{"compound": "Y2MnFeO6", "space_group": "P21/c, monoclinic", "method": "r2SCAN+U", "rigidity modulus [GPa]": 78}
{"compound": "Li2Rh2C", "space_group": "P4/mmm", "method": "r²SCAN", "rigidity modulus [GPa]": 60, "E [GPa]": 155}
{"compound": "W3Al2Si4", "space_group": "C2, monoclinic", "method": "r²SCAN", "rigidity modulus [GPa]": 156, "E [GPa]": 376}
{"compound": "zinc-blende InP", "space_group": "F-43m", "method": "r2SCAN+rVV10", "rigidity modulus [GPa]": 34, "E [GPa]": 88, "lab value": "shear modulus 33 GPa, Young's modulus 92 GPa (zincblende, single crystal, 300 K, any direction within (111) plane, derived from measured elastic constants, ultrasound velocity)"}